Calculated properties

Formula; System; Theory; Remark; Smallest-magnitude principal value of the ²⁷Al hyperfine tensor [MHz]; Intermediate-magnitude principal value of the ²⁷Al hyperfine tensor [MHz]; Largest-magnitude principal component of A(²⁷Al) [MHz]
AlN; complex of a hafnium dopant on an aluminum site and an yttrium dopant on an aluminum site (Hf_Al–Y_Al), charge 0, spin 1/2, about C1 symmetry, nucleus: Al with 4 N at 1.85 to 1.92 Å, 3.07 Å from the atom with the most spin; HSE06; the isotropic part lacks core polarization; -1.57; -1.64; 15.0